Calculated properties

Formula & Symmetry & Case & Theory & Remark & Result \\
\hline
CaCuSn & P4/nmm & (100) surface, 8.9 Å film & DFT-HSE06 & - & near-Fermi-level density of states (DOS, window half-width ≈ 0.2 eV) 0.546 states/eV per atom \\
Pt2Cu & - & (0001) film, about 13 Å thick, with Au for the outermost Pt & DFT-PBEsol & - & near-Fermi-level density of states (DOS, window half-width ≈ 0.2 eV) 0.526 states/eV per atom \\
W & Pm-3n & - & r2SCAN+SOC & doubtful & near-Fermi-level density of states (DOS, window half-width ≈ 0.2 eV) 0.332 states/eV per atom \\
Zn₂Ni₂NbTi & P3̄m1 & (112̄0) face, t_film = 8.5 Å & DFT-r2SCAN & - & near-Fermi-level density of states (DOS, window half-width ≈ 0.2 eV) 0.871 states/eV per atom \\
InAgKCl₆ & C2 & - & TM & - & near-Fermi-level density of states (DOS, window half-width ≈ 0.2 eV) 0.603 states/eV per atom \\
NiLaSrO₄ & I4mm & (100) face, t_film = 9.5 Å & DFT-HSE06 & - & near-Fermi-level density of states (DOS, window half-width ≈ 0.2 eV) 0.051 states/eV per atom; largest atomic spin magnetic moment 1.325 μ_B \\
Cu₂CaAs₂ & P3̄m1 & - & DFT-r2SCAN & - & near-Fermi-level density of states (DOS, window half-width ≈ 0.2 eV) 0.592 states/eV per atom \\
ZnInGa & C2/m & - & MVS & - & near-Fermi-level density of states (DOS, window half-width ≈ 0.2 eV) 0.310 states/eV per atom \\
Sc3NiZn2 & Cmmm & - & optB88-vdW & - & near-Fermi-level density of states (DOS, window half-width ≈ 0.2 eV) 0.723 states/eV per atom \\
Al₂RhRu & Fm3̄m & (110) face, t_film = 8.4 Å & DFT-HSE06 & - & near-Fermi-level density of states (DOS, window half-width ≈ 0.2 eV) 0.288 states/eV per atom \\
In₄AsSb₃ & C2/m & (010) face, t_film = 8.3 Å & DFT (LDA) & - & near-Fermi-level density of states (DOS, window half-width ≈ 0.2 eV) 0.552 states/eV per atom \\
Sn₂AuPtSr & - & (100)-cut slab, slab thickness of about 9 Å, indexed in the ordered cell, Sn atoms nearest the surface replaced with Pb & DFT-PBEsol & doubtful & near-Fermi-level density of states (DOS, window half-width ≈ 0.2 eV) 0.490 states/eV per atom \\
NbW & - & (010) film, about 11 Å thick ({100} on the underlying cubic axes), with Ta for the outermost W & DFT-r2SCAN & - & near-Fermi-level density of states (DOS, window half-width ≈ 0.2 eV) 1.040 states/eV per atom \\
gamma-zirconium monohydride & - & - & r2SCAN+rVV10 & - & near-Fermi-level density of states (DOS, window half-width ≈ 0.2 eV) 0.435 states/eV per atom \\
WV₆O₁₂ & R3̄ & (101̄1) face, t_film = 11.2 Å & DFT-PBEsol & - & near-Fermi-level density of states (DOS, window half-width ≈ 0.2 eV) 0.557 states/eV per atom; spin polarization ratio near the Fermi energy 85.99 %; largest atomic spin magnetic moment 1.654 μ_B \\
Sn₂Ni & Pnma & (010) face, t_film = 4.0 Å & DFT-HSE06 & doubtful & near-Fermi-level density of states (DOS, window half-width ≈ 0.2 eV) 0.519 states/eV per atom \\